Computed values

[DFT-r2SCAN] Na2HfCl2Br4 (C2/m), on the lattice of In2HfCl2Br4 (remark: without LO-TO splitting): highest optical phonon frequency at Γ = 285 cm^-1
[PET-OMat-S (machine-learned potential)] Ca4N2ClI (P-6m2), -3% uniaxial strain along [11-20], other dimensions held: lowest optical-branch frequency at the BZ center (negative for an imaginary mode) = 61.65 cm^-1
[DFT-HSE06] TiNb2Si6 (#21): DOS within ~0.2 eV of EF = 0.203 states/eV per atom
[DFT-PBEsol] PbGe12Si3 (P3m1): lowest optical-branch frequency at the BZ center (negative for an imaginary mode) = 23.78 cm^-1
[SOGGA] Ta2NiIrPt2Zn2 (#21), +1.6% biaxial strain in the (001) plane, other dimensions held: DOS within ~0.2 eV of EF = 0.622 states/eV per atom, strain-induced change in total energy = 12.72 meV per atom, mean biaxial stress (tension positive) = 8.722 GPa
[MACE-MPA-0 (machine-learned potential)] Hf2GeAs3 (#115): volume per atom = 18.6 Å³/atom
[DFT-PBEsol] Ra2LaSbO6 (R-3), -1.5% uniaxial strain along [11-20]: volume per atom = 16.3 Å³/atom
[DFT-PBEsol] Cd4Hg2S4TeSe (#1): volume per atom = 26.9 Å³/atom
[DFT-r2SCAN] NbAuLi (Cmme), on the lattice of NbAuAg: DOS within ~0.2 eV of EF = 0.448 states/eV per atom
[DFT-PBEsol] ordered Sc0.5In0.25Ga0.25N (#6) (remark: without LO-TO splitting): highest optical phonon frequency at Γ = 641 cm^-1
[HISS] Ir2AgAuSn8 (#139): calculated bandgap = 0.00 eV
[rVV10] InBrI2 (#8): lowest optical-branch frequency at the BZ center (negative for an imaginary mode) = 29.67 cm^-1
[DFT-PBEsol] PbCd3S2Te2 (#156): volume per atom = 31.1 Å³/atom
[rVV10] Te2AsPSe (C2/m): formation energy from the elements = 0.05 eV per atom
[SCAN] Y2H2ClI3 (#156) (remark: doubtful: it includes the strain energy of another functional's geometry): formation energy from the elements = -1.63 eV per atom
[AM05] LiNbO3-type ZnTiO3 (#161) (remark: doubtful: it includes the strain energy of another functional's geometry): ΔE relative to R-3 = 28.07 meV per atom
[rVV10] AlS (#42): calculated minimum direct band gap = 2.555 eV
[PET-OMat-S (machine-learned potential)] Sn2Ge7Si3 (#156): volume per atom = 24.9 Å³/atom
[DFT-r2SCAN] ordered MgS0.25Te0.75 (#25): cell length a = 4.428 Å, unit-cell parameter b = 8.919 Å, c-axis length = 6.201 Å, calculated density = 3.472 g/cc, average nearest-neighbor distance = 2.634 Å, mean bond length at the Mg site for 4-fold coordination = 2.716 Å
[DFT-r2SCAN] TiNb2Co6Ga3 (#71): calculated density = 8.658 g/cc, average nearest-neighbor distance = 2.537 Å, cell length a = 4.160 Å, unit-cell parameter b = 5.886 Å, c-axis length = 12.48 Å, mean bond length at the Ti site for 8-fold coordination = 2.539 Å
[PET-MAD-S 1.6 (machine-learned potential)] PbZn4SeTe4 (#139): volume per atom = 24.9 Å³/atom
[BEEF-vdW] MgSiPBi (I212121): formation energy from the elements = -0.06 eV per atom
[DFT-PBEsol] YSbO4 (P21/c): speed of sound (shear waves, polycrystal) = 3.611 km s⁻¹, θD from elastic constants = 510.1 K
[PET-OMat-S (machine-learned potential)] Ca6Ni3PdRh2 (#71): volume per atom = 20.4 Å³/atom